Pb4TeSe3 (Pm-3m); GFN1-xTB (tight binding); mixing energy relative to PbSe and PbTe in the Fm-3m structure 33.23 meV/atom